DFT results

r²SCAN gives Ga7AlO12 (space group P-1) a clamped-ion permittivity ε_∞ computed with the r2SCAN functional of 3.66.